Pb2CoPoO6 (space group P-1); r2SCAN+U shifted to the HSE06 gap; refractive index at 589 nm (at 28° from c): 3.21; refractive index at 589 nm (at 45° from a): 3.23; refractive index at 589 nm (another way at 45° from a): 3.37
Rb3PaNp3S8 (space group R-3m); r2SCAN+rVV10 shifted to the HSE06 gap; refractive index at 589 nm (across c): 3.02; refractive index at 589 nm (along c): 2.11
Li3CrH7 (space group Cm); r2SCAN shifted to the HSE06 gap; refractive index at 589 nm (at 8° from a): 1.97; refractive index at 589 nm (along b): 2.04; refractive index at 589 nm (nearly perpendicular to the ab plane): 2.07
InGa2CrS6 (space group C2/c); r2SCAN shifted to the HSE06 gap; refractive index at 589 nm (at 29° from a): 2.86; refractive index at 589 nm (at 40° from c): 2.90; refractive index at 589 nm (at 11° from b): 2.92
Lu2CuO4 (space group I4/mmm); r2SCAN shifted to the HSE06 gap; refractive index at 589 nm (across c): 2.56; refractive index at 589 nm (along c): 1.96
NaBaInS3 (space group Cmcm); r2SCAN+rVV10 shifted to the HSE06 gap; refractive index at 589 nm (along a): 2.35; refractive index at 589 nm (along b): 2.36; refractive index at 589 nm (along c): 2.32
Ag2CuIBr2 (space group Cmc21); r2SCAN+rVV10 shifted to the HSE06 gap; refractive index at 589 nm (along a): 2.21; refractive index at 589 nm (along b): 2.25; refractive index at 589 nm (along c): 2.29
GdSeBr (space group Pmmn); r2SCAN+rVV10 shifted to the HSE06 gap; refractive index at 589 nm (along a): 2.36; refractive index at 589 nm (along b): 2.50; refractive index at 589 nm (along c): 2.24